r²SCAN on HSE06 geometries gives a complex of a Ta-on-Zr substitution and an Y-on-Zr substitution in monoclinic ZrO<sub>2</sub> (P2<sub>1</sub>/c, monoclinic) (charge -1, spin 1/2, about C1 symmetry, nucleus: Zr with 7 O at 2.05 to 2.28 Å, 3.43 Å from the atom with the most spin) (remark: hardly checked against measurements for such a metal; the isotropic part is numerically unsure by about 3 MHz; the isotropic part lacks core polarization; in a test radical the isotropic part was over 25% off the all-electron value) a ⁹¹Zr isotropic hyperfine coupling constant of -10.2 MHz.

DD-PBE0 on HSE06 geometries gives an Ir-on-Sn substitution in rutile SnO<sub>2</sub> (P4<sub>2</sub>/mnm, tetragonal) (charge +1, spin 1, about D2h symmetry, nucleus: Ir with 6 O at 1.94 to 1.97 Å, part of the defect and with the most spin) (remark: transition-metal guests' couplings missed their lab check; much of the isotropic part may be the PAW potential's error; the PAW potential made test molecules' isotropic parts too large; the orbital term is left out, and may be large; the isotropic part lacks core polarization) a Fermi contact hyperfine coupling of ¹⁹³Ir of -86.4 MHz.

rev-vdW-DF2 predicts that the reaction C2H4* → 2 CH2* on Al/Cu-terminated θ-CuAl2(101) (remark: the saddle has no imaginary mode on a rigid slab) has a breaking C–C bond length in the transition state of 2.29 Å, a net QTAIM charge on the adsorbate in the transition state of -1.45 e and a ZPVE correction to the forward barrier height of -0.06 eV.

HSE06 ΔSCF on r²SCAN+rVV10 geometries predicts that a Zr atom (in C9H17N2Zr; bonded to 2 N and 5 C, and to F of the surface) of reacted ZrCp(NMe2)3 (split into C9H17FN2Zr (with F from the slab, with no bond to the surface) and C2H6N (on Si)) on SiO<sub>2</sub>(101) (α-cristobalite, 4.9 F nm⁻²) (adsorbate coverage of 0.61 per nm²) (remark: its lab check passed, but had no case like this; its calibration, in a metal, may not carry over; other products may be lower; less sure for a transition metal in a compound) has a binding energy E<sub>b</sub> of the zirconium 3d5/2 level with respect to the vacuum level of the surface without adsorbates (calibrated to one measured line) of 186.40 eV.

optB88-vdW//rev-vdW-DF2 predicts that the reaction MoH2(EtCp)2* → MoH2(cyclo[C(CHCH3)CHCHCHCH])(EtCp)* + H* on Mo(110) precovered with 9.1 O per nm² (1.75 nm² of surface per periodic cell) (remark: the same calculation in rev-vdW-DF2 missed its lab check on clean surfaces' barriers) has an E<sub>TS</sub> relative to the gas-phase reactant of -2.97 eV and a transition-state energy relative to that on the clean surface, both referenced to the gas phase of 1.27 eV.

LAK on r²SCAN geometries gives a Ga atom (bonded to 4 O at 1.86 to 1.88 Å) in amorphous oxide with a metal composition of In:Ga:Zn = 2:1:3 (quenched structure 6, no defects) (remark: such values missed their lab check; a learned potential made the glass) a ⁷¹Ga quadrupolar coupling constant C_Q of 10.0 MHz.

HISS predicts that N substituting for O, with H added, near the a-SiO<sub>2</sub>/a-InGaZnO<sub>4</sub> interface (a-InGaZnO<sub>4</sub> side of interface 1, d = 3.0 Å) (remark: one site in one model; includes a wider rearrangement of the stack; its depth differs with its charge; the passivant doesn't stay bonded at the defect; not checked against measurements) has a detachment energy of hydrogen as a free atom, with the charge state staying at +1 of 3.27 eV.

DD-r²SCAN gives a complex of a Mg-on-Al substitution and a Mg-on-Al substitution in α-Al<sub>2</sub>O<sub>3</sub> (energetically preferred configuration in each charge state) (remark: the supercell may bias an open shell's anisotropy; not checked against measurements) a lowest principal value of the force dipole tensor at defect charge q = 0 (positive when it dilates the crystal) of 9.5 eV, an intermediate principal elastic dipole component, charge 0 (sign convention: positive = expansive) of 20.1 eV and a P<sub>1</sub> in the 0 charge state (elastic dipole principal values ordered P<sub>1</sub> ≥ P<sub>2</sub> ≥ P<sub>3</sub>, positive for dilatation of the crystal) of 22.9 eV.

ωB97M-V//r²SCAN+rVV10 predicts that CF<sub>4</sub> on the bare Y<sub>2</sub>O<sub>3</sub>(111) surface, bixbyite structure (molecular adsorbate, areal density 0.52 nm⁻²) (remark: not checked against measurements) has an adsorption energy E<sub>ads</sub> (negative = exothermic) of -0.40 eV.

HSE06 predicts that an O interstitial near the SiO<sub>2</sub>/GaN(1-100) interface (0.7 Å into the amorphous SiO2 from interface 1, bonded to 2 Ga + 1 Si at charge +2, bonded to 1 Ga + 1 Si at charge -2, Fermi level at the VBM of GaN, against O2 molecules) (remark: one site in one model; not checked against measurements) has an E<sub>f</sub> (q = 0) of 0.21 eV, an E<sub>f</sub> (q = -1) of 3.32 eV and an E<sub>f</sub> (q = -2) of 6.37 eV.

r2SCAN gives Sc at the Σ5 (001) twist grain boundary in fcc Cu (substituting on the most compressed Cu site, one solute atom per 0.64 nm²) (remark: this method missed its lab check; may depend strongly on the coverage) a segregation energy relative to a substitutional site in bulk Cu (negative = favorable segregation) of -0.70 eV.

r2SCAN gives a Ti-on-Hf substitution in ordered Hf<sub>0.5</sub>Zr<sub>0.5</sub>O<sub>2</sub> (Pc, monoclinic) (overall spin moment 1 μB when the defect charge is +1, 0 μB when it is 0) (remark: the same atoms are lower as another defect; one charge would lose its carrier to a band; from an extrapolated curve; such values missed their lab check) a structural relaxation energy of the q = +1 state from the atomic positions of the q = 0 state of 0.92 eV and a Huang–Rhys factor on the q = +1 potential energy surface, starting from the q = 0 structure of 27.

r2SCAN predicts that a vanadium-on-Ga substitution in zincblende GaSb (energetically preferred configuration in each charge state) (remark: not checked against measurements) has a relaxation volume in charge state -1 with the Fermi level at the valence band maximum of 3.9 Å^3, a relaxation volume (charge state -1, electron reservoir at the CBM) of -18.7 Å^3, a formation energy shift per percent of tensile biaxial (001) strain, q = -1, at E<sub>F</sub> = E<sub>V</sub> of -15 meV/%, a dE_f/dε for uniaxial stress ∥ [110] (ε > 0 in tension, q = -1, E<sub>F</sub> = E<sub>VBM</sub>, min. over orientations) of -21 meV/% and an upper limit over orientations of the formation energy vs. tensile strain slope, uniaxial stress along [110], charge -1, Fermi energy at the valence band edge of 6 meV/%.

ωB97M-V/SMD//B3LYP-D4 with 12 explicit outer waters predicts that the aqueous equilibrium [Sn(C2H8NO)(OH)(H2O)2]²⁺ + C2H7NO ⇌ [Sn(C2H8NO)2(OH)2]²⁺ + H2O (ligand, in any protonation state: ethanolamine) (remark: this method missed its lab check; the method's mean absolute error on like measurements is 2.5 log units) has a log10 of the complex formation constant at 25 °C of 0.6 and a standard-state reaction Gibbs free energy (25 °C) of -3.2 kJ/mol.

HSE06 ΔSCF on r²SCAN geometries predicts that the nearest metal to an H on metal at interstitial H (charge -1) in amorphous In-Ga-Zn oxide (In:Ga:Zn = 2:1:2) (remark: not checked against measurements; a learned potential made the glass; some sites include a lasting rearrangement of the glass; most sites probably have a lower form) has a 1σ scatter in ΔE<sub>B</sub>(Ga 2p) over 5 sites where the atom is Ga of 0.18 eV and a 1σ scatter in ΔE<sub>B</sub>(Zn 2p) over 16 sites where the atom is Zn of 0.33 eV.

PBE0-D3(BJ)/SMD//B3LYP-D4 with no outer waters gives the aqueous equilibrium [Co(H3SiO4)(H2O)5]²⁺ + H3SiO4⁻ ⇌ [Co(H3SiO4)2(H2O)4]⁺ + H2O (ligand, in any protonation state: silicate) (remark: the same calculation in ωB97M-V/SMD missed its lab check; the method's mean absolute error on like measurements is 10.0 log units) a log10 of the complex formation constant at 25 °C of 17.2.

r²SCAN+rVV10 gives the reaction Si-CH3 + H2S → Si-SH + CH4 of one molecule with one Si-CH3 bond in p-OSG (SiCOH) with 2 CH3 per 3 Si (cell composition Si<sub>27</sub>C<sub>18</sub>O<sub>45</sub>H<sub>54</sub>) (in the reacted structure, from one site chosen for its low-lying saddle point, scissile bond 1.84 Å, target Si with a first shell of 3 O and 1 C, leaving C with 3 H and 1 Si at 111°, 111° and 111° to the scissile bond) (remark: the glass is a bond-switching model) an atoms-in-molecules (AIM) charge on the Si undergoing attack of 3.14 e and a Bader charge of the molecule-derived S of -0.69 e.

TASK on r²SCAN geometries predicts that GaAs (F-43m) with F on 6.25% of the As sites (1.4×10²¹ cm⁻³) (neutral dopant superlattice, r2SCAN cell parameters of the undoped host, mm2 (C<sub>2v</sub>) symmetry at the dopant, SOC excluded) (remark: not checked against measurements; the host is distorted throughout the cell) has an undoped-host L-valley offset E<sub>L</sub> − E<sub>c</sub> of 0.340 eV and a dopant-induced change in the L-valley offset from the conduction band edge of -0.055 eV.

PBEsol ΔSCF on r²SCAN+rVV10 geometries predicts that a surface Hf atom (bonded to 6 O, and to Cl of the adsorbate; 3.9 Å below the adsorbate-free surface's top heavy atom) beside intact adsorbed ZrCl4 on amorphous HfO<sub>2</sub> surface at a coverage of 6.7 F atoms per nm² (adsorbate coverage of 0.84 per nm²) (remark: its lab check passed, but had no case like this; one small patch, and a learned potential made the glass; the surface is metastable, as it has a lower form; its calibration, in a metal, may not carry over; a bond of the surface opens; less sure for a transition metal in a compound) has a binding energy E<sub>b</sub> of the hafnium 4f7/2 level with respect to the vacuum level of the surface without adsorbates (calibrated to one measured line) of 22.06 eV.

r2SCAN predicts that a Na-on-C substitution in 3C-SiC (F-43m, cubic) (+2 charge state, spin 1/2, Na relaxed off-center) (remark: rough, as an atom is too loosely held to be harmonic) has an on-site force constant of Na along the softest direction of 1.7 eV/Å², an intermediate principal on-site spring constant k<sub>mid</sub> of sodium of 6.5 eV/Å² and a largest eigenvalue of the on-site force-constant matrix of Na of 15.5 eV/Å².

ωB97M-V/SMD//B3LYP-D4 predicts that the intermediate in the aqueous oxidation of the Si-Ge bond of Si(GeH<sub>3</sub>)(OH)<sub>2</sub>-GeH<sub>3</sub> (a cluster model of SiGe) by HO<sub>2</sub>⁻ (2 further explicit waters, etchant at 1 mol/L, multistep oxidation; at this point: adduct) has a Si(central)–Ge(leaving) Wiberg index of 0.71, an IAO atomic charge at the Si centre of 1.30 e and a charge of the departing Ge atom in the intrinsic atomic orbital basis of -0.01 e.

optB88-vdW//rev-vdW-DF2 gives SiI<sub>2</sub>CH<sub>3</sub>(ads) on HfSi(210) (Si-term., b < c < a) (remark: the same calculation in rev-vdW-DF2 missed its lab check) a formation energy relative to CH<sub>4</sub>(g), SiH<sub>4</sub>(g), HI(g) and H<sub>2</sub>(g) of -3.52 eV.

r²SCAN+rVV10//rev-vdW-DF2 predicts that SiH<sub>2</sub>Cl adsorbed on the mixed cobalt/silicon-terminated (100) face of CoSi already covered with 3.4 CH<sub>2</sub>CHCH<sub>2</sub> species per square nanometer (1.17 nm² of surface per periodic cell) (remark: the same calculation in rev-vdW-DF2 missed its lab check on clean surfaces; the layer rearranges into a higher form than its reference, and a lower one may exist; the slab's lower magnetic state isn't used) has an energy of formation from SiH<sub>4</sub>(g), HCl(g) and H<sub>2</sub>(g) of -2.36 eV and an adsorption energy difference from the bare surface (positive if weaker) of 0.18 eV.

HSE06 on r²SCAN geometries gives an In atom (bonded to 6 O; 3.75 Å from the defect) at interstitial H (charge +1; as a hydroxyl; nearest metals In at 2.6 Å, In at 2.7 Å, In at 2.8 Å, In at 2.9 Å and Ga at 3.1 Å) in amorphous In-Ga-Zn oxide (In:Ga:Zn = 4:2:3) (remark: such values missed their lab check, which had only other elements; a learned potential made the glass) a ¹¹⁵In quadrupolar coupling constant C_Q of 232 MHz.